Calculated properties

A surface Cu atom (bonded to 2 H and O, and to C of the adsorbate; 0.7 Å below the adsorbate-free surface's top heavy atom) beside reacted AlEt3 (split into C4H10Al (on Cu and O) and C2H5O (with O from the slab, with no bond to the surface)) on clean Cu$_2$O(111) slab (at a coverage of 0.81/nm²) was studied in r2SCAN+rVV10 (remark: another termination may be more stable; the surface is metastable, as it has a lower form; other products may be lower), where its minimum Cu–H bond length equals 1.79 Å, its max. Cu-H bond distance equals 1.93 Å, its bond length d(Cu-O) equals 1.86 Å and its interatomic distance of the Cu-C bond (substrate to adsorbate) equals 2.22 Å.